Calculated properties

## hydroxylated (101) surface of α-cristobalite SiO2, 4.9 OH nm⁻², all single silanols, reaction O-GaMe2* + NH3 → O-GaMe(NH2)* + CH4 (co-reactant's ligand exchange; following O-H* + GaMe3 → O-GaMe2* + CH4; the grafted Ga is bonded to one O and one OH of the surface), 1.63 nm² supercell
r2SCAN+rVV10 results
zero-point correction to the activation barrier (from the adsorbed state): -0.09 eV
zero-point correction to the transition-state energy (relative to the separated reactants): 0.01 eV
zero-point correction to the adsorption energy before reaction: 0.10 eV
zero-point correction to the reaction energy (from the separated reactants to the separated products): 0.00 eV

## one Mg atom on a free-standing trigonal-prismatic (1H) WSe2 monolayer missing one Se atom from its upper face
r2SCAN+rVV10 results
remark: this method missed its lab check; the top is a crossing of two electronic states
energy relative to the free atom (at the transition state for passing through): 2.97 eV
energy relative to bulk Mg (at the transition state for passing through): 4.78 eV
energy relative to an adatom on the pristine sheet (at the transition state for passing through): 3.24 eV